Computed values

When unstrained Sr2MnO4 (K2NiF4 type, I4/mmm) is measured, the ordered moment is 2.42 μB (for Mn, along c, neutron diffraction).
Q: What does DFT-r2SCAN give for Sr2MnO4 (space group I4/mmm) (-1.2% biaxial strain in the (100) plane) (remark: not the ground state)?
A: The largest local spin magnetic moment μ_spin is 2.542 Bohr magnetons, the E_strain is 3.603 meV atom⁻¹ and the average in-plane normal stress (+ tensile, − compressive) is -3.853 GPa.

Measurements on TiSe2 (hexagonal, P-3m1) find a density of 5.26 g/cm³.
Task: estimate the DFT-r2SCAN result for TiSe2 (space group P4_2/mnm, No. 136).
Answer: ρ_calc 5.008 g/cm3, mean nearest-neighbor separation 2.492 Å, unit-cell parameter a 6.184 Å, lattice parameter c 3.568 Å and average distance from the Se site to its 3 nearest neighbors 2.539 Å

Task: estimate the WC result for NiWF6 (space group R-3).
Answer: V/N 13.0 Å3/atom

Task: estimate the r²SCAN+SOC result for Ag3BiTe4 (space group I-42m, No. 121).
Answer: formation energy from the elements -0.04 eV per atom

Q: What does r²SCAN-L give for IrRhZnSi (space group F-43m)?
A: The formation energy from the elements is -0.47 eV per atom.

Task: estimate the HSE06+D3 result for IBrCl2 (space group P-1, No. 2) (remark: without LO-TO splitting).
Answer: ω_max(Γ) 325 cm⁻¹

Task: estimate the DFT-HSE06 result for Sn5GeSi4C2 (space group Cm, No. 8).
Answer: calculated band gap E_g 0.00 eV

Task: estimate the PBEsol0 result for Na2Ga2S2TeSe (space group Pm, No. 6).
Answer: calculated direct band gap 2.730 eV